DFT-PBEsol gives SrScSb in P4/nmm, no. 129 a formation energy from the elements of -0.82 eV atom⁻¹.

DFT-HSE06 gives CoRuCu10 in Cm, no. 8 a formation energy from the elements of 0.10 eV atom⁻¹.